First-principles data

Within rev-vdW-DF2, the band of the bend of SH bonded to three Mo (the higher in wavenumber of 2 such; one mode per cell) at the reacting site after the step H2S → SH* + H* (H2S dissociates at a bond to H) on Mo(110), with half a layer of O in threefold hollows (2×1) (1.1 nm² cell) (remark: not checked against measurements; the product may have lower forms) is found to have an infrared intensity per cell for polarization perpendicular to the surface of 6.7 km/mol. The band of the antisymmetric Si-O stretch of O bonded to two Si (one mode per cell) at the reacting site before the step O-SiMe3* + MoO2Cl2 → O-MoO2Cl* + SiMe3Cl (earlier: SiMe3(NMe2) binds at O-H and loses NMe2 as HNMe2) on α-cristobalite SiO2(101) with 4.9 single silanols per nm² (1.6 nm² cell) was studied in r2SCAN+rVV10 (remark: not checked against measurements), where its infrared intensity per cell for polarization perpendicular to the surface equals 350 km/mol. The band of the symmetric W-O stretch of O bonded to Mo and two W (mixed with the Mo-O stretch of O bonded to Mo and two W; one mode per cell) at the reacting site before the step MoO2Cl* → MoO2* + Cl* (earlier: MoO2Cl2 dissociates at its bond to Cl) on pristine W(110) (lateral cell size 1.1 nm²) was studied in r2SCAN+rVV10 (remark: not checked against measurements; other bonds also changed, which the equation doesn't show), where its infrared intensity per cell for polarization perpendicular to the surface equals 1.4 km/mol. Within rev-vdW-DF2, the band of the symmetric Ga-C stretch of CH3 bonded to Ga (one mode per cell) at the reacting site after the step Ga(CH3)3(g) → Ga(CH3)2* + CH3* (at two bonded surface atoms (bare Si and bare Si)) on otherwise hydrogen-terminated Si(110) surface (lateral cell size 1.3 nm²) (remark: not checked against measurements; the product may have lower forms) is found to have an infrared intensity per cell for polarization perpendicular to the surface of 12 km/mol. The band of the antisymmetric N-H stretch of NH2 bonded to Hf (the lower in wavenumber of 2 such; one mode per cell) at the reacting site after the step N-HfCl2(NH2)* + NH3 → N-HfCl(NH2)2* + HCl (earlier: HfCl4 binds at N-H and loses Cl as HCl, then NH3 replaces the grafted group's Cl with NH2, releasing HCl) on (0001)-oriented β-Si3N4 with 6.0 NH2 and 6.0 NH surface species per nm² (lateral cell size 1.5 nm²) was studied in PBEsol (remark: not checked against measurements; the product may have lower forms; rough, from few k-points), where its integrated IR absorption intensity per cell, summed over both in-plane polarisations equals 1.8 km/mol. Within PBEsol, the band of the symmetric Mo-O stretch of O bonded to Mo and W (one mode per cell) at the reacting site after the step MoO2Cl2 → MoO2Cl* + Cl* on adsorbate-free (001) face of monoclinic-phase WO3 (lateral cell size 1.1 nm²) (remark: not checked against measurements; the product may have lower forms; rough, from few k-points) is found to have an integrated IR absorption intensity per cell, summed over both in-plane polarisations of 49 km/mol. Within rev-vdW-DF2, the band of the rock of CH3 bonded to N (mixed with the antisymmetric N-C stretch of CH3 bonded to N; the 2nd highest in wavenumber of 3 such; 3 modes per cell) at the reacting site after the step SiMe3(NMe2) → SiMe3* + NMe2* on adsorbate-free (-111) face of monoclinic-phase ZrO2 (lateral cell size 1.3 nm²) (remark: not checked against measurements; the product may have lower forms) is found to have an infrared intensity per cell for polarization perpendicular to the surface of 4.5 km/mol. The band of the rock of CH3 bonded to Si (the highest in wavenumber of 3 such; 3 modes per cell) at the reacting site after the step N-H* + SiMe3(NMe2) → N-SiMe3* + HNMe2 on aminated monoclinic HfO2(001), with 3.8 bridging NH2 and 3.8 bridging OH per nm² (1.1 nm² cell) was studied in r2SCAN+rVV10 (remark: not checked against measurements; the product may have lower forms), where its infrared intensity per cell for polarization perpendicular to the surface equals 140 km/mol. Within rev-vdW-DF2, the band of the symmetric Mo-F stretch of F bonded to Mo (mixed with the Al-O stretch of OH bonded to two Al; bend of OH bonded to two Al; one mode per cell) at the reacting site before the step O-H* + O-MoF5* → (O)2MoF4* + HF (earlier: MoF6 binds at O-H and loses F as HF) on OH-terminated α-Al2O3(0001) with 15.3 bridging OH nm⁻² (lateral cell size 1.4 nm²) (remark: not checked against measurements; less sure, as it couples to atoms that were held) is found to have an infrared intensity per cell for polarization perpendicular to the surface of 17 km/mol. The band of the Al-O stretch of O bonded to Al, Ga and In (mixed with the In-O stretch of O bonded to Al, Ga and In; the lower in wavenumber of 2 such; one mode per cell) at the reacting site after the step O-H* + O-AlMe2* → (O)2AlMe* + CH4 (earlier: AlMe3 monomer binds at O-H and loses Me as CH4) on amorphous InGaZnO4 with 6.9 OH/nm² (lateral cell size 1.2 nm²) was studied in PBEsol (remark: not checked against measurements; one small patch, and a learned potential made the glass; another conformer than in r2SCAN+rVV10; the product may have lower forms; rough, from few k-points), where its integrated IR absorption intensity per cell, summed over both in-plane polarisations equals 220 km/mol. The band of the symmetric Hf-N stretch of N bonded to two C and Hf (mixed with the rock of CH3 bonded to N; symmetric N-C stretch of CH3 bonded to N; one mode per cell) at the reacting site after the step Ge-H* + Hf(NMe2)4 → Ge-Hf(NMe2)3* + HNMe2 on Ge(100)-(2×1) with the dangling bond of each dimer atom saturated by H (lateral cell size 1.3 nm²) was studied in r2SCAN+rVV10 (remark: not checked against measurements; the product may have lower forms), where its infrared intensity per cell for polarization perpendicular to the surface equals 2.6 km/mol. The band of the Si-H stretch of SiH bonded to Cl and two Ir (one mode per cell) at the reacting site before the step SiH2Cl* → SiH2* + Cl* (earlier: SiH2Cl2 dissociates at its bond to Cl) on pristine Ir(111) (lateral cell size 1.0 nm²) was studied in r2SCAN+rVV10 (remark: not checked against measurements; one H had left the Si atom beforehand, which the equation doesn't show), where its infrared intensity per cell for polarization perpendicular to the surface equals 19 km/mol. Within PBEsol, the band of the antisymmetric Ru-O stretch of O bonded to three Ru and Si (one mode per cell) at the reacting site after the step SiMe3(NMe2) → SiMe3* + NMe2* on Ru(0001), with a quarter layer of O in hcp hollows (2×2) (1.0 nm² cell) (remark: not checked against measurements; the product may have lower forms) is found to have an infrared intensity per cell for polarization perpendicular to the surface of 0.0 km/mol. The band of the O-H stretch of hydrogen-bonded OH bonded to Ga (one mode per cell) at the reacting site after the step O-H* + MoO2Cl2 → O-MoO2Cl* + HCl on (110) face of GaAs whose topmost Ga atoms each carry one OH and whose topmost As atoms each carry one H (lateral cell size 1.4 nm²) was studied in rev-vdW-DF2 (remark: not checked against measurements; the product may have lower forms), where its infrared intensity per cell for polarization perpendicular to the surface equals 60 km/mol. Within r2SCAN+rVV10, the band of the antisymmetric N-H stretch of weakly hydrogen-bonded NH2 bonded to Ga (4 modes per cell) at the reacting site before the step N-H* + HfCl4 → N-HfCl3* + HCl on (10-10) face of GaN whose topmost Ga atoms each carry one NH2 and whose topmost N atoms each carry one H (lateral cell size 1.0 nm²) (remark: not checked against measurements) is found to have an infrared intensity per cell for polarization perpendicular to the surface of 0.2 km/mol. The band of the C-C stretch of CH bonded to two C and Co (the lower in wavenumber of 2 such; one mode per cell) at the reacting site after the step CoCp(CO)2 → Co(C5H5)(CO)* + CO* on pristine Rh(111) (lateral cell size 1.0 nm²) was studied in PBEsol (remark: not checked against measurements; the product may have lower forms), where its infrared intensity per cell for polarization perpendicular to the surface equals 0.6 km/mol.